Computed values

Compound	Functional	Remark	Defect formation energy [eV]
vacancy on a threefold site of HfO$_{2}$ at a relative chemical potential Δμ(O) of −2.1 eV	r²SCAN (Freysoldt)	Fermi level 2 eV below the conduction edge	3.77